{"compound": "the gas-phase ion-pair formation e⁻ + Hdmap → CH3CH(CH2)OH⁻ + NMe2⁺ (rearranged) + e⁻", "system": "parent molecule: 1-dimethylamino-2-propanol", "method": "ωB97M-V//ωB97X-D3(BJ)", "remark": "not checked against measurements", "thermodynamic threshold energy at 0 K [eV]": 8.55}
{"compound": "wurtzite GaN", "system": "pair made of a Mn-for-Ga substitution and a Li-for-Ga substitution (Mn_{Ga}–Li_{Ga}), charge -2, Cs symmetry, local vibrational mode: the 2nd highest of 8, in a phonon gap", "method": "DFT-r2SCAN", "KE(defect Li)/KE(mode)": 0.54, "fraction of the mode's kinetic energy on an N atom 2.01 Å from the defect's Li (larger fraction of 2 such atoms)": 0.19, "fraction of the mode's kinetic energy on an N atom 2.01 Å from the defect's Li (smaller fraction of 2 such atoms)": 0.13, "vibration angle of the defect's Li atom with respect to the c-axis [deg]": 88}
{"compound": "α-BeO", "system": "interstitial K (K_{i})", "method": "DFT-HSE06", "remark": "a lower state may be missing; the carriers may be the host's own; this method missed its lab check on levels", "free-to-bound emission linewidth at room temperature (hole capture in charge state 0) [eV]": 1.12}
{"compound": "amorphous In-Ga-Zn oxide (In:Ga:Zn = 4:1:1)", "system": "In atom (bonded to 5 O; 2.60 Å from the defect) at two interstitial H from a split H2 (charge 0; as one H on metal and a hydroxyl; the metals nearest to either H are In at 1.8 Å, In at 2.6 Å, In at 2.6 Å, In at 2.6 Å and In at 2.7 Å)", "method": "HSE06 on r²SCAN geometries", "remark": "such values missed their lab check, which had only other elements; a learned potential made the glass", "C_Q(¹¹⁵In) [MHz]": 251}
{"compound": "AlH on Al/Ru-terminated RuAl(110)", "method": "RPBE//rev-vdW-DF2", "remark": "the same calculation in rev-vdW-DF2 missed its lab check", "reaction energy for formation from Al(s) and H2(g) [eV]": -0.95}
{"compound": "wurtzite AlN", "space_group": "P63mc", "system": "Ge on Al's site next to Hf on Al's site, in its lowest form at each charge", "method": "DFT-r2SCAN", "remark": "not checked against measurements", "lowest eigenvalue of the elastic dipole tensor in charge state 0 (positive for lattice expansion) [eV]": 11.2, "P2 (q = 0), elastic dipole tensor eigenvalue with P1 ≤ P2 ≤ P3 (positive for expansion) [eV]": 19.0, "largest eigenvalue of the defect force-dipole tensor at charge 0 (positive when the defect expands the lattice) [eV]": 26.8}
{"compound": "nitrogen substituting for silicon with added hydrogen close to the interface between HfO2 and Si(001)", "system": "1.8 Å beneath the top (001) surface of Si in contact with HfO2, interface 1", "method": "TASK", "remark": "one site in one model; one charge is only metastable; includes a wider rearrangement of the stack; its depth differs with its charge; the same calculation in HSE06 missed its lab check", "defect level (0/-2) above EV of silicon [eV]": 1.06}
{"compound": "hydroxylated α-Al2O3 (0001) facet with bridge-bonded OH at a surface concentration of 15.3/nm²", "system": "Zr atom (in ClZr; bonded to Cl, and to 3 O of the surface) of the adsorbed product of the step O-H* + (O)2ZrCl2* → (O)3ZrCl* + HCl (earlier: ZrCl4 binds at O-H and loses Cl as HCl, then the grafted group loses Cl as HCl to another O-H), surface concentration Γ = 0.73 nm⁻²", "method": "r²SCAN ΔSCF on r²SCAN+rVV10 geometries", "remark": "not checked against measurements; the product may have lower forms; less sure for a transition metal in a compound", "Zr 3d5/2 binding energy shift relative to Zr bonded to 4 Cl in gas-phase ZrCl4 [eV]": -3.88, "Zr 3d5/2 CLS in the initial-state approximation, relative to Zr bonded to 4 Cl in an isolated ZrCl4 molecule [eV]": -3.28, "final-state relaxation contribution to the Zr 3d5/2 chemical shift from zirconium bonded to 4 chlorine atoms in the free ZrCl4 molecule [eV]": -0.60}
{"compound": "hydrogen-terminated germanium (100) 2×1 surface with one hydrogen atom on every dimer atom", "system": "ordered monolayer of the alkene C8H3F5 (Ge-H* + R-CH=CH2 → Ge-CH2CH2R*, R = pentafluorophenyl), 2-molecule cell, 3.13 molecules/nm²", "method": "optB88-vdW on rev-vdW-DF2 geometries", "remark": "this kind of calculation missed its lab check; such changes were mostly too negative", "coating-induced work function change Δφ from the vacuum level shift under flat-band conditions [eV]": 0.59}
{"compound": "rutile TiO2", "space_group": "P42/mnm", "system": "interstitial H, net spin 0 μB at charge +1 and 1 μB at charge 0", "method": "HISS", "remark": "depends on the cell's size; the host also self-traps holes; such values missed their lab check", "vertical photoluminescence energy for hole capture at charge 0 [eV]": 2.22}
{"compound": "β-Si3N4(0001) with mixed NH2 (6.0 per nm²) and NH (6.0 per nm²) termination", "system": "reaction N-BCl2* + NH3 → N-BCl(NH2)* + HCl (co-reactant's ligand exchange; following N-H* + BCl3 → N-BCl2* + HCl; the grafted B is bonded to one NH of the surface), 1.50 nm² supercell", "method": "ωB97M-V//r²SCAN+rVV10 with a CCSD(T) cluster correction", "remark": "r2SCAN+rVV10 missed its lab check on barriers", "E_act, greatest rise from an energy minimum to a first-order saddle point [eV]": 0.48, "reverse barrier (largest rise from a minimum to a saddle) [eV]": 0.68}
{"compound": "zincblende GaAs", "space_group": "F-43m", "system": "pair made of a Si-for-Ga substitution and a C-for-As substitution (Si_{Ga}–C_{As}), charge 0, C3v symmetry, local vibrational mode: the 3rd highest of 4, 2-fold degenerate", "method": "HSE06 at r²SCAN's lattice", "harmonic vibrational frequency (64-site supercell, single k-point) [cm⁻¹]": 355}